formula	system	theory	remark	result
fcc Cu Σ9 (221)[1-10] symmetrical tilt grain boundary with Ta impurity	areal solute density 1/0.77 nm⁻²	r²SCAN	only its sign was checked against measurements	Rice-Wang change in work of separation per solute atom, solute left in its as-cleaved position (negative if embrittling) 0.83 eV; change in work of separation per area, solute retained at the site exposed by cleavage 0.17 J/m2
In at the Σ3 (111)[1-10] symmetric tilt grain boundary in bcc Mo	one solute atom per 0.69 nm²	GGA-PBEsol	only its sign in r2SCAN was checked against measurements	Rice-Wang change in work of separation per solute atom, solute at its most stable site on either fracture surface (negative if embrittling) -1.25 eV